Computed values

Rh₆CoCr (space group #123), neutral point defect v(Rh), 2f site (0, 0.5, 0), under Rh-rich conditions / r2SCAN meta-GGA / unrelaxed formation energy 1.98 eV
Sb2Te5 (space group C2/m), electrons / HSE06+SOC / highest power factor over relaxation time (600 K) 30 ×10¹⁰ W/(m K² s) / highest power factor over relaxation time (900 K) 52 ×10¹⁰ W/(m K² s)
Au₂Cu₅ (space group #12) / r2SCAN meta-GGA / field gradient Vzz (Au) 3.28 ×10²¹ V/m² / field gradient's asymmetry (Au) 0.10 / quadrupole coupling size (Au) 43.3 MHz / highest NQR line (Au) 21.7 MHz
Nb2CoAl3 (space group P63/mmc) / r2SCAN meta-GGA (remark: With all its spins parallel, the crystal lies 2.4 meV per spin above this order in r2SCAN, which is far more than in the model. So its spins don't follow the model, and none of these values can be relied on) / Curie Weiss temperature 272 K
C₁₄H₁₃BrHgI₂N₄ (space group #2) / r2SCAN+rVV10 / field gradient Vzz (Hg) 23.1 ×10²¹ V/m² / field gradient's asymmetry (Hg) 0.32 / quadrupole coupling size (Hg) 216 MHz / highest NQR line (Hg) 110 MHz
P4mm BaTiO3(110) on R3m Sb2TeSe2(0001) / r2SCAN+rVV10 with HSE06 band edges (remark: this method missed its lab check) / conduction offset (film less substrate) 0.99 eV
LaSb₅O₁₂ (space group #166), valence-band holes / HSE06+SOC / Seebeck coefficient at 600 K (doping 1e+18 per cm³) 777 μV/K / Seebeck coefficient at 600 K (doping 1e+19 per cm³) 578 μV/K / Seebeck coefficient at 600 K (doping 1e+20 per cm³) 381 μV/K / Seebeck coefficient at 600 K (doping 1e+21 per cm³) 188 μV/K
Pt₂IrCoLa₆ (space group #146) / r2SCAN meta-GGA / field gradient Vzz (Ir) 0.25 ×10²¹ V/m² / field gradient's asymmetry (Ir) 0.00
NiCoLa (space group #187) / r2SCAN+SOC / orbital moments (spins along [120], La) -0.007 μB / orbital moments (spins along a, La) 0.004 μB
La₄N₂Se₂S (space group #12) / r2SCAN+SOC (remark: The undoped crystal's own electrons and holes change the coefficient by 10 μV/K or more up to 10¹⁸ per cm³ at 900 K, and the second set's often at heavier doping and lower temperature too. Those values hang on the gap, and on giving electrons and holes the same relaxation time. r2SCAN usually makes a gap too narrow. HSE06 gives these bands a gap of 1.62 eV) / undoped Seebeck coefficient (600 K) 11 μV/K
ordered Sn₀.₂Ge₀.₈Te₀.₈Se₀.₂ (space group #160) / r2SCAN+SOC (remark: The undoped crystal's own electrons and holes change the coefficient by 10 μV/K or more up to 10¹⁸ per cm³ at 600 K and up to 10¹⁹ at 900 K, and the second set's often at heavier doping and lower temperature too. Those values hang on the gap, and on giving electrons and holes the same relaxation time. r2SCAN usually makes a gap too narrow. HSE06 gives these bands a gap of 0.61 eV) / undoped conductivity over relaxation time (c, 300 K) 0.00055 ×10¹⁸ per Ω m s / undoped conductivity over relaxation time (c, 600 K) 0.14 ×10¹⁸ per Ω m s / undoped conductivity over relaxation time (c, 900 K) 1.1 ×10¹⁸ per Ω m s
MnMgBi₂O₆ (space group #146) / r2SCAN+U / rms displacement along one axis at 0 K (Bi) 0.032 Å / rms displacement along one axis at 0 K (Mg) 0.048 Å / rms displacement along one axis at 0 K (Mn) 0.034 Å / rms displacement along one axis at 0 K (O) 0.057 Å
wolframite-type gallium tantalate, point defect Mg(Ga), growth conditions giving the lowest defect formation energy / r2SCAN with HSE06 band edges / formation energy with Fermi level in mid gap 0.24 eV
α-KHF2 (space group I4/mcm), holes / HSE06+SOC (remark: The holes are so heavy that they may hop rather than move in bands, which the calculation assumes) / Seebeck coefficient at 600 K (doping 1e+18 per cm³) 917 μV/K / Seebeck coefficient at 600 K (doping 1e+19 per cm³) 719 μV/K / Seebeck coefficient at 600 K (doping 1e+20 per cm³) 520 μV/K / Seebeck coefficient at 600 K (doping 1e+21 per cm³) 321 μV/K
amorphous (Bi₂O₃)₀.₆₄(La₂O₃)₀.₂₁(Nb₂O₅)₀.₁₅ / r2SCAN meta-GGA (remark: a learned potential made the glass) / static dielectric constant 26.205
Au₂Cu₂Ge (space group #12) / r2SCAN meta-GGA / field gradient Vzz (Au) -11.6 ×10²¹ V/m² / field gradient's asymmetry (Au) 0.53